First-principles data

(10-10)-oriented Pt2Al3 surface [P-3m1], film thickness 10.9 Å by DFT (PBEsol) => work function 4.79 eV
CrB-type CaSi [Cmcm], (001) surface, 9.7 Å film by revPBE+D3(BJ) => work function 3.44 eV
VSnS4 [P2/m], sheet, 1 layer by PBE+D3(BJ) => work function 5.94 eV
(111)-oriented fluorite-type CoSi2 surface, film thickness 9.3 Å by DFT (PBE) => work function 5.18 eV; vs expt.: CoSi2 (Fm-3m): work function = 4.55 eV (polycrystal)
(010)-oriented FeB-type ZrGe surface, film thickness 5.9 Å by DFT (PBE) => work function 3.69 eV
(001)-oriented CoNiSi2 surface [P2_1], film thickness 13.3 Å by DFT (PBEsol) => work function 4.83 eV
(111)-oriented Ag surface [Fm-3m], film thickness 4.7 Å by DFT (PBEsol) => work function 4.55 eV; vs expt.: work function = 4.6 eV (single crystal, (111) face, UPS secondary electron cutoff)
(11-20)-oriented Li2Zn surface [R3m], film thickness 5.7 Å by PBE+D4 => work function 2.89 eV